PBE gives perovskite GdScO3 (+2% biaxial strain in the (001) plane) a net magnetization of 1.4 Bohr magnetons per atom.